First-principles data

1. cubic LuBa2AsO6 in Fm-3m, no. 225: r2SCAN average electron effective mass 0.39 mₑ
2. monoclinic ordered In0.5Ga0.25Al0.25Se in C2, no. 5, (001) in-plane biaxial strain of +4.5%, no out-of-plane cell relaxation: PET-MAD-S 1.6 (machine-learned potential) (remark: doubtful: it relaxed to a cell whose proportions differ from the given one's by over 8%) energy relative to the unstrained structure 17.56 meV per atom, mean in-plane stress (negative in compression) 1.995 GPa